the reaction Rh(hfac)(CO)2* → Rh(CO)2* + hfac* on Rh(111) precovered with 5.7 NH per nm², 1.57 nm² cell, hfac: hexafluoroacetylacetonate
functional: rev-vdW-DF2
remark: the barrier may be too high, as the path starts above the reactants' lowest state
TS Rh···O distance (bond cleavage): 2.56 Å
absolute value of the transition-state imaginary frequency, frozen slab: 84 cm-1
Bader charge on the adsorbate in the transition state (net): -1.03 e
zero-point energy correction to the forward activation energy: -0.09 eV